## CuZr5Ge3 (No. 193)
r2SCAN meta-GGA results
dNN(Zr–Cu): 2.67 Å
dNN(Zr–Ge): 2.81 Å
nearest-neighbour spacing d(Zr–Zr): 2.84 Å

## Ir3RhSr2Sb4 (No. 115)
r2SCAN meta-GGA results
dNN(Ir–Sb): 2.62 Å
dNN(Rh–Sb): 2.67 Å
dNN(Sr–Sb): 3.48 Å

## C11H8Cl4N3ORe (P-1)
r2SCAN+rVV10 results
dNN(C–H): 1.08 Å
nearest-neighbour spacing d(N–N): 1.29 Å
dNN(C–N): 1.34 Å
nearest-neighbour spacing d(C–C): 1.38 Å
dNN(Re–O): 1.67 Å
dNN(C–Cl): 1.72 Å

## BaRh2Zn5 (Immm)
r2SCAN meta-GGA results
dNN(Rh–Zn): 2.42 Å
dNN(Ba–Rh): 3.49 Å

## Pt3PdTa (No. 15)
r2SCAN meta-GGA results
nearest-neighbour spacing d(Pt–Pt): 2.75 Å
dNN(Pd–Pt): 2.76 Å
dNN(Ta–Pt): 2.76 Å

## LaSbS3 (No. 14)
r2SCAN+rVV10 results
dNN(Sb–S): 2.41 Å
dNN(La–S): 2.87 Å

## Cu2Pt8Fe (No. 12)
r2SCAN meta-GGA results
dNN(Pt–Cu): 2.66 Å
dNN(Fe–Pt): 2.69 Å
nearest-neighbour spacing d(Pt–Pt): 2.69 Å

## Zn4Ag2Mg (No. 8)
r2SCAN meta-GGA results
dNN(Ag–Zn): 2.65 Å
nearest-neighbour spacing d(Zn–Zn): 2.70 Å
dNN(Mg–Ag): 2.71 Å